Computed values

InAl4PSb4 (space group I-4), at 0.5 GPa
functional: M05
calculated E_g: 2.52 eV

Ga3CuPd4La2 (space group P-4m2, #115)
functional: mBEEF
remark: doubtful: it includes the strain energy of another functional's geometry
ΔE_f: -0.86 eV/atom

Pr2SeH4 (space group R-3m)
functional: PBEsol+SOC
density of electronic states g(E) within roughly 0.2 eV on either side of the Fermi level: 1.982 states/eV per atom
largest on-site spin moment: 1.813 Bohr magnetons
maximum absolute site-resolved orbital moment m_orb: 1.353 Bohr magnetons

Al2CuSbSe2 (space group I-4m2, #119)
functional: MS-B86bl
volume: 24.5 Å3/atom

LaLi3Al2 (space group P6/mmm)
functional: PET-MAD-S 1.6 (machine-learned potential)
ΔE_f: -0.15 eV/atom

CrPd2Te4 (space group C2/m, #12), spins up-up-down-down
functional: DFT-LDA
magnetic moment per atom: 0.00 μ_B/atom

La2PdAuAg4 (space group P1), P1 order with 33% unlike pairs
functional: SOGGA
remark: doubtful: it includes the strain energy of another functional's geometry
total energy with respect to the C2-ordered phase: 5.566 meV per atom

BiInHg2Sr (space group C2/m, #12), +2% biaxial strain in the (010) plane, other dimensions held
functional: MACE-MPA-0 (machine-learned potential)
strain energy per atom: 4.761 meV per atom
direction-averaged in-plane stress σ_ip (positive for tension): 1.192 GPa

GaCoGe (space group P4/nmm, #129)
functional: r²SCAN
density of electronic states g(E) within roughly 0.2 eV on either side of the Fermi level: 0.309 states/eV per atom
spin polarization around the Fermi energy: 10.85 %
largest on-site spin moment: 0.728 Bohr magnetons

SnCd6O8 (space group Fm-3m, #225), at 2 GPa
functional: HSE12s
calculated min. direct gap: 1.792 eV

tetragonal CHN, at 1 GPa
functional: rVV10
lowest optical phonon frequency at Γ (imaginary shown as negative): 245.4 cm⁻¹

Ba2InO3Br (space group P4/nmm)
functional: r²SCAN
ΔE_f: -2.55 eV/atom

C10H9BrClNO2 (space group P21)
functional: DFT-LDA
remark: doubtful
hole effective mass (harmonic mean over directions): 6.189 m₀

CoCsS2 (space group Immm, #71)
functional: PET-OMat-S (machine-learned potential)
remark: doubtful: it relaxed to a cell whose proportions differ from the given one's by over 8%
incompressibility: 18 GPa

Zr2Ta2C3 (space group C2/m), +3% shear strain between [001] and [010]
functional: GGA-PBEsol
density of electronic states g(E) within roughly 0.2 eV on either side of the Fermi level: 0.288 states/eV per atom
strain energy per atom: 6.170 meV per atom
τ: 4.922 GPa

MnNi2 (space group Immm)
functional: BEEF-vdW
remark: not the ground state; doubtful: it relaxed to a cell whose proportions differ from the given one's by over 8%
volume: 11.9 Å3/atom